Calculated properties

With r²SCAN+rVV10, we obtain for MoOCl4 adsorbed on Si(111), with one H on each top Si atom (coverage 0.87 per nm², intact) (remark: the gap nearly closes, so it's sensitive to the cell and method) a surface deformation energy of 0.02 eV, an adsorbate distortion energy of 0.02 eV, an interaction energy (E_int) of the distorted fragments, adsorbate and surface of -0.65 eV, a non-local van der Waals contribution to the adsorption energy of -0.32 eV, a change in zero-point energy upon adsorption of 0.00 eV and a highest harmonic vibrational frequency of the adsorbate of 1058 cm^-1.
With r²SCAN+rVV10, we obtain for ZrCp(NMe2)3 adsorbed on W(110), with half a layer of O in threefold hollows (2×1) (molecular adsorbate, areal density 0.88 nm⁻²) (remark: at best metastable, as a reacted form is lower in r2SCAN+rVV10) a surface deformation energy of 1.17 eV, an adsorbate distortion energy of 3.22 eV, an interaction energy (E_int) of the distorted fragments, adsorbate and surface of -6.31 eV and a non-local van der Waals contribution to the adsorption energy of -1.59 eV.
With r²SCAN+rVV10, we obtain for GeH₄ precursor or reactant on an unpassivated monoclinic HfO₂(001) surface (molecular adsorbate, areal density 0.95 nm⁻²) (remark: the surface is metastable, as it has a lower form; at best metastable, as a reacted form is lower in r2SCAN+rVV10) a surface deformation energy of 0.05 eV, an adsorbate distortion energy of 0.05 eV, an interaction energy (E_int) of the distorted fragments, adsorbate and surface of -0.65 eV, a non-local van der Waals contribution to the adsorption energy of -0.21 eV, a change in zero-point energy upon adsorption of 0.06 eV and a highest harmonic vibrational frequency of the adsorbate of 2226 cm^-1.
Calculations on MoO₂Cl₂ on an initially clean (110) surface of InAs (molecular adsorbate, areal density 0.64 nm⁻²) with r²SCAN+rVV10 yield a surface deformation energy of 0.47 eV, an adsorbate distortion energy of 1.69 eV, an interaction energy (E_int) of the distorted fragments, adsorbate and surface of -3.56 eV, a non-local van der Waals contribution to the adsorption energy of -0.39 eV, a change in zero-point energy upon adsorption of 0.01 eV and a highest harmonic vibrational frequency of the adsorbate of 982 cm^-1.
With r²SCAN+rVV10, we obtain for WCl₅ on fluorinated anatase TiO₂(101) (5.2 terminal and 5.2 bridging F per nm²) (molecular adsorbate, areal density 0.86 nm⁻²) (remark: the gap nearly closes, so it's sensitive to the cell and method) a surface deformation energy of 0.64 eV, an adsorbate distortion energy of 0.46 eV, an interaction energy (E_int) of the distorted fragments, adsorbate and surface of -2.09 eV, a non-local van der Waals contribution to the adsorption energy of -0.45 eV, a change in zero-point energy upon adsorption of 0.03 eV and a highest harmonic vibrational frequency of the adsorbate of 414 cm^-1.
With r²SCAN+rVV10, we obtain for acetic acid adsorbed on GaN(0001), with three Cl for every four top Ga atoms (molecular adsorbate, areal density 0.95 nm⁻²) (remark: the slab has an unscreened polarization field; a bond of the surface opens) a surface deformation energy of 1.47 eV, an adsorbate distortion energy of 0.20 eV, an interaction energy (E_int) of the distorted fragments, adsorbate and surface of -2.50 eV and a non-local van der Waals contribution to the adsorption energy of -0.30 eV.
Calculations on CF₄ on fluorinated rutile SnO₂(110) (4.7 terminal F and 4.7 bridging F per nm²) (molecular adsorbate, areal density 0.78 nm⁻²) with r²SCAN+rVV10 yield a surface deformation energy of 0.00 eV, an adsorbate distortion energy of 0.00 eV, an interaction energy (E_int) of the distorted fragments, adsorbate and surface of -0.25 eV, a non-local van der Waals contribution to the adsorption energy of -0.16 eV, a change in zero-point energy upon adsorption of 0.02 eV and a highest harmonic vibrational frequency of the adsorbate of 1259 cm^-1.
Calculations on fluorinated α-Al₂O₃(1-102) (8.2 nm⁻² terminal F, 8.2 nm⁻² bridging F) with adsorbed PH₃ (molecular adsorbate, areal density 0.82 nm⁻²) with r²SCAN+rVV10 (remark: the surface is metastable, as it has a lower form; a bond of the surface opens) yield a surface deformation energy of 1.71 eV, an adsorbate distortion energy of 0.20 eV, an interaction energy (E_int) of the distorted fragments, adsorbate and surface of -2.54 eV, a non-local van der Waals contribution to the adsorption energy of -0.18 eV, a change in zero-point energy upon adsorption of 0.12 eV and a highest harmonic vibrational frequency of the adsorbate of 2538 cm^-1.
With r²SCAN+rVV10, we obtain for NH₂ adsorbed on clean zinc-blende ZnS(110) (molecular adsorbate, areal density 0.82 nm⁻²) a surface deformation energy of 0.29 eV, an adsorbate distortion energy of 0.03 eV, an interaction energy (E_int) of the distorted fragments, adsorbate and surface of -1.52 eV, a non-local van der Waals contribution to the adsorption energy of -0.12 eV, a change in zero-point energy upon adsorption of 0.12 eV and a highest harmonic vibrational frequency of the adsorbate of 3520 cm^-1.
With r²SCAN+rVV10, we obtain for acetylacetone (enol) adsorbed on α-cristobalite SiO2(101) with 4.9 Cl per nm² (molecular adsorbate, areal density 0.61 nm⁻²) a surface deformation energy of 0.04 eV, an adsorbate distortion energy of 0.02 eV, an interaction energy (E_int) of the distorted fragments, adsorbate and surface of -0.54 eV and a non-local van der Waals contribution to the adsorption energy of -0.34 eV.
With r²SCAN+rVV10, we obtain for SiMe3Cl adsorbed on bare tetragonal SrTiO3(001), SrO-ended (coverage 0.83 per nm², intact) (remark: the real surface's reconstruction is left out; at best metastable, as a reacted form is lower in r2SCAN+rVV10) a surface deformation energy of 0.01 eV, an adsorbate distortion energy of 0.06 eV, an interaction energy (E_int) of the distorted fragments, adsorbate and surface of -0.71 eV and a non-local van der Waals contribution to the adsorption energy of -0.31 eV.
With r²SCAN+rVV10, we obtain for NH₂ on the clean diamond(100)-(2×1) surface with symmetric dimers (molecular adsorbate, areal density 0.99 nm⁻²) a surface deformation energy of 0.47 eV, an adsorbate distortion energy of 0.03 eV, an interaction energy (E_int) of the distorted fragments, adsorbate and surface of -4.17 eV, a non-local van der Waals contribution to the adsorption energy of -0.15 eV, a change in zero-point energy upon adsorption of 0.24 eV and a highest harmonic vibrational frequency of the adsorbate of 3562 cm^-1.
Calculations on Ta(NMe2)5 adsorbed on Ge(100)-(2×1), with one OH and one H on each dimer, and every OH on the same side of the row (molecular adsorbate, areal density 0.78 nm⁻²) with r²SCAN+rVV10 (remark: at best metastable, as a reacted form is lower in r2SCAN+rVV10) yield a surface deformation energy of 0.12 eV, an adsorbate distortion energy of 0.75 eV, an interaction energy (E_int) of the distorted fragments, adsorbate and surface of -1.87 eV and a non-local van der Waals contribution to the adsorption energy of -0.83 eV.
With r²SCAN+rVV10, we obtain for HBr adsorbed on fluorinated hexagonal La₂O₃(0001) with 15.0 F per nm² (molecular adsorbate, areal density 0.83 nm⁻²) (remark: one of several forms of this termination; the surface is metastable, as it has a lower form; at best metastable, as a reacted form is lower in r2SCAN+rVV10) a surface deformation energy of 0.04 eV, an adsorbate distortion energy of 0.00 eV, an interaction energy (E_int) of the distorted fragments, adsorbate and surface of -0.43 eV, a non-local van der Waals contribution to the adsorption energy of -0.12 eV, a change in zero-point energy upon adsorption of 0.04 eV and a highest harmonic vibrational frequency of the adsorbate of 2453 cm^-1.
With r²SCAN+rVV10, we obtain for Si(OEt)4 adsorbed on hydroxylated bixbyite In2O3(111), with 3.4 bridging OH per nm² (molecular adsorbate, areal density 0.56 nm⁻²) a surface deformation energy of 0.56 eV, an adsorbate distortion energy of 2.25 eV, an interaction energy (E_int) of the distorted fragments, adsorbate and surface of -4.82 eV and a non-local van der Waals contribution to the adsorption energy of -0.86 eV.